Simulation summary

crystal	space group	case	functional	remark	result
ε-Ni3N(11-20) slab	-	4.5 Å thin film	GAM	doubtful: it includes the strain energy of another functional's geometry	surface energy per unit area 1.56 J/m²
Mg6S5Se	C2/m, #12	Te(Se), 1 of 6 replaced	PBEsol	-	substitution energy E_sub 1.44 eV
Fe2Co2PtNi	P-3m1	(11-20) surface, 8.1 Å film	HSE06	doubtful: the cells may be in different spin or electronic states, so their differences needn't come from the stated change	DOS near EF (about ±0.2 eV) 0.229 states/eV per atom; spin polarisation in the vicinity of the Fermi level 1.88 %
ordered Sn0.25Ge0.1875Si0.5625	Pm, #6	-	HSE06	-	computed maximum bandgap in the neighbourhood of the Fermi energy 0.675 eV; computed HOMO-LUMO energy gap ΔEHL 0.675 eV